DFT results

hexagonal Hf₃Zr₃GaSb₂ (P-62m)
functional: PET-OMat-S (machine-learned potential)
elastic constant C44: 67.54 GPa
Poisson's ratio (Hill average): 0.272
longitudinal speed of sound in a polycrystal: 4.540 km/s
transverse speed of sound in a polycrystal: 2.541 km/s
elastic Debye temperature: 301.8 K

tetragonal BeHg₄Te₅ (I-4)
functional: SevenNet-l3i5 (machine-learned potential)
elastic constant C44: 19.29 GPa
highest zone-centre vibration of the computed cell: 326.1 cm⁻¹
Poisson's ratio (Hill average): 0.340
longitudinal speed of sound in a polycrystal: 2.791 km/s
transverse speed of sound in a polycrystal: 1.375 km/s
elastic Debye temperature: 142.4 K

rhombohedral SrMgSe₂ (R-3m)
functional: PET-MAD-S 1.6 (machine-learned potential)
elastic constant C44: 37.51 GPa
Poisson's ratio (Hill average): 0.257
longitudinal speed of sound in a polycrystal: 4.689 km/s
transverse speed of sound in a polycrystal: 2.683 km/s
elastic Debye temperature: 302.2 K

cubic Ca₂AgIn (Fm-3m)
functional: r²SCAN
elastic constant C44: 32.84 GPa
Poisson's ratio (Hill average): 0.292
longitudinal speed of sound in a polycrystal: 3.725 km/s
transverse speed of sound in a polycrystal: 2.020 km/s
elastic Debye temperature: 224.2 K

tetragonal Ag₅Al₄ (I4/mmm)
functional: PET-OMat-S (machine-learned potential)
elastic constant C44: 16.07 GPa
Poisson's ratio (Hill average): 0.406
longitudinal speed of sound in a polycrystal: 4.019 km/s
transverse speed of sound in a polycrystal: 1.599 km/s
elastic Debye temperature: 210.3 K

tetragonal MgAg₂GeS₄ (I-4)
functional: PET-OMat-S (machine-learned potential)
elastic constant C44: 21.06 GPa
Poisson's ratio (Hill average): 0.362
longitudinal speed of sound in a polycrystal: 4.380 km/s
transverse speed of sound in a polycrystal: 2.038 km/s
elastic Debye temperature: 240.7 K

trigonal AlSiO₃ (P-31m)
functional: SevenNet-l3i5 (machine-learned potential)
elastic constant C44: 42.56 GPa
Poisson's ratio (Hill average): 0.254
longitudinal speed of sound in a polycrystal: 8.405 km/s
transverse speed of sound in a polycrystal: 4.827 km/s
elastic Debye temperature: 711.4 K

trigonal NaLiBe₂As₂ (P-3m1)
functional: PET-OMAD-S+D3(BJ) (machine-learned potential)
elastic constant C44: 23.37 GPa
Poisson's ratio (Hill average): 0.194
longitudinal speed of sound in a polycrystal: 5.486 km/s
transverse speed of sound in a polycrystal: 3.379 km/s
elastic Debye temperature: 443.7 K

YNbSi (I4/mmm)
functional: PET-OMat-S (machine-learned potential)
elastic constant C44: 59.76 GPa
Poisson's ratio (Hill average): 0.301

cubic InNiSb (F-43m)
functional: PBEsol
elastic constant C44: 32.60 GPa
Poisson's ratio (Hill average): 0.328
longitudinal speed of sound in a polycrystal: 4.199 km/s
transverse speed of sound in a polycrystal: 2.126 km/s
elastic Debye temperature: 262.6 K

rhombohedral Mg₄Au₃Cu (R-3m)
functional: MACE-MPA-0 (machine-learned potential)
elastic constant C44: 24.72 GPa
Poisson's ratio (Hill average): 0.329
longitudinal speed of sound in a polycrystal: 3.497 km/s
transverse speed of sound in a polycrystal: 1.764 km/s
elastic Debye temperature: 227.0 K

tetragonal Ti₃VFe₄ (P4/mmm)
functional: MACE-MPA-0 (machine-learned potential)
elastic constant C44: 87.61 GPa
Poisson's ratio (Hill average): 0.273
longitudinal speed of sound in a polycrystal: 6.573 km/s
transverse speed of sound in a polycrystal: 3.672 km/s
elastic Debye temperature: 521.8 K

trigonal HfZrCTe (P-3m1)
functional: MACE-MPA-0 (machine-learned potential)
elastic constant C44: 100.6 GPa
Poisson's ratio (Hill average): 0.266
longitudinal speed of sound in a polycrystal: 5.343 km/s
transverse speed of sound in a polycrystal: 3.016 km/s
elastic Debye temperature: 383.1 K

trigonal BaMgAg₂In₂ (P-3m1)
functional: PET-OMat-S (machine-learned potential)
elastic constant C44: 12.37 GPa
Poisson's ratio (Hill average): 0.336

hexagonal Mg₃La₃PdIn₂ (P-62m)
functional: MACE-MPA-0 (machine-learned potential)
elastic constant C44: 40.58 GPa
Poisson's ratio (Hill average): 0.257
longitudinal speed of sound in a polycrystal: 4.016 km/s
transverse speed of sound in a polycrystal: 2.296 km/s
elastic Debye temperature: 251.9 K

hexagonal CaPd₁₂ (P6/mmm)
functional: PET-OMAD-S (machine-learned potential)
elastic constant C44: 26.39 GPa
Poisson's ratio (Hill average): 0.387

tetragonal K₂HgSnTe₄ (I-42m)
functional: MACE-MPA-0 (machine-learned potential)
elastic constant C44: 5.72 GPa
Poisson's ratio (Hill average): 0.298
longitudinal speed of sound in a polycrystal: 2.171 km/s
transverse speed of sound in a polycrystal: 1.166 km/s
elastic Debye temperature: 116.1 K

tetragonal LaRu₂GeP (I4mm)
functional: PET-OMat-S (machine-learned potential)
elastic constant C44: 74.06 GPa
Poisson's ratio (Hill average): 0.242
longitudinal speed of sound in a polycrystal: 5.149 km/s
transverse speed of sound in a polycrystal: 3.003 km/s
elastic Debye temperature: 377.9 K

trigonal Ti₅V₇ (P-3m1)
functional: PET-OMat-S (machine-learned potential)
elastic constant C44: 7.75 GPa
Poisson's ratio (Hill average): 0.444
longitudinal speed of sound in a polycrystal: 5.125 km/s
transverse speed of sound in a polycrystal: 1.631 km/s
elastic Debye temperature: 223.0 K

monoclinic BaCu₂Si (C2/m)
functional: SevenNet-l3i5 (machine-learned potential)
elastic constant C44: 10.21 GPa
Poisson's ratio (Hill average): 0.329
longitudinal speed of sound in a polycrystal: 3.995 km/s
transverse speed of sound in a polycrystal: 2.017 km/s
elastic Debye temperature: 241.7 K

tetragonal Sc₅PdNi₄ (P4/mmm)
functional: SevenNet-0 (machine-learned potential)
elastic constant C44: 22.20 GPa
Poisson's ratio (Hill average): 0.416
longitudinal speed of sound in a polycrystal: 4.790 km/s
transverse speed of sound in a polycrystal: 1.817 km/s
elastic Debye temperature: 241.9 K

tetragonal Mg₂Rh₂Zn (P4/mbm)
functional: PBEsol
elastic constant C44: 53.02 GPa
Poisson's ratio (Hill average): 0.329
longitudinal speed of sound in a polycrystal: 4.988 km/s
transverse speed of sound in a polycrystal: 2.516 km/s
elastic Debye temperature: 333.8 K

hexagonal U₂Co₃Ge (P6₃/mmc)
functional: SevenNet-0 (machine-learned potential)
elastic constant C44: 2.26 GPa
Poisson's ratio (Hill average): 0.455

trigonal Mg₄Pd₂Ag₃ (P-3m1)
functional: MACE-MPA-0 (machine-learned potential)
elastic constant C44: 22.25 GPa
Poisson's ratio (Hill average): 0.359
longitudinal speed of sound in a polycrystal: 3.837 km/s
transverse speed of sound in a polycrystal: 1.798 km/s
elastic Debye temperature: 232.2 K

tetragonal RbK₂H₂F (I4/mmm)
functional: PET-MAD-S 1.6+D3(BJ) (machine-learned potential)
elastic constant C44: 9.79 GPa
Poisson's ratio (Hill average): 0.226
longitudinal speed of sound in a polycrystal: 4.045 km/s
transverse speed of sound in a polycrystal: 2.408 km/s
elastic Debye temperature: 284.7 K

tetragonal Cs₂CuAuI₆ (I4/mmm)
functional: PET-OMat-S+D3(BJ) (machine-learned potential)
elastic constant C44: 2.99 GPa
Poisson's ratio (Hill average): 0.298
longitudinal speed of sound in a polycrystal: 1.959 km/s
transverse speed of sound in a polycrystal: 1.051 km/s
elastic Debye temperature: 102.9 K

tetragonal Be₂SnGeP₄ (I-4)
functional: SevenNet-l3i5+D3(BJ) (machine-learned potential)
elastic constant C44: 51.88 GPa
Poisson's ratio (Hill average): 0.298
longitudinal speed of sound in a polycrystal: 5.858 km/s
transverse speed of sound in a polycrystal: 3.143 km/s
elastic Debye temperature: 396.9 K

hexagonal Hf₃Pb (P6₃/mmc)
functional: SevenNet-0 (machine-learned potential)
remark: doubtful: the cell is unstable against strain in DFT
elastic constant C44: 10.89 GPa
Poisson's ratio (Hill average): 0.423
longitudinal speed of sound in a polycrystal: 3.078 km/s
transverse speed of sound in a polycrystal: 1.127 km/s
elastic Debye temperature: 134.9 K

rhombohedral HfZrNbN₂ (R3m)
functional: PET-OMAD-S (machine-learned potential)
elastic constant C44: 96.25 GPa
Poisson's ratio (Hill average): 0.294

LaFeCoB2 (I-4m2)
functional: MACE-MPA-0 (machine-learned potential)
elastic constant C44: 38.67 GPa
Poisson's ratio (Hill average): 0.271
longitudinal speed of sound in a polycrystal: 5.339 km/s
transverse speed of sound in a polycrystal: 2.994 km/s
elastic Debye temperature: 419.6 K

rhombohedral Cs₅AuAs₂ (R-3m)
functional: PET-OMat-S (machine-learned potential)
elastic constant C44: 3.83 GPa
Poisson's ratio (Hill average): 0.332
longitudinal speed of sound in a polycrystal: 2.050 km/s
transverse speed of sound in a polycrystal: 1.029 km/s
elastic Debye temperature: 98.95 K

tetragonal Nb₂Ni (I4/mcm)
functional: MACE-MPA-0 (machine-learned potential)
elastic constant C44: 56.98 GPa
Poisson's ratio (Hill average): 0.386
longitudinal speed of sound in a polycrystal: 5.535 km/s
transverse speed of sound in a polycrystal: 2.384 km/s
elastic Debye temperature: 318.3 K